SevenNet-0 (machine-learned potential) run on ordered Sn0.6Ge0.1Si0.3 (Cm) (remark: without LO-TO splitting) finished: highest zone-center phonon frequency = 403 cm-1
PBEsol run on Ni3Sb (R-3m) finished: net magnetic moment = 0.20 μB/atom
optB88-vdW run on ZnPbO2 (P4mm), +2% uniaxial strain along [100] finished: energy relative to the unstrained cell = -0.343 meV/atom, uniaxial stress, positive in tension = -0.185 GPa
r2SCAN run on CdCrS2 (R3m) (remark: doubtful: it includes the strain energy of another functional's geometry) finished: formation energy = -0.69 eV/atom